{"compound": "ScInN2", "space_group": "P3m1", "method": "HSE06", "calculated E_gap [eV]": 2.36}
{"compound": "BiScSeTe2", "system": "sheet, +1.2% uniaxial strain along a shortest lattice vector", "method": "AM05", "calculated E_gap [eV]": 0.73}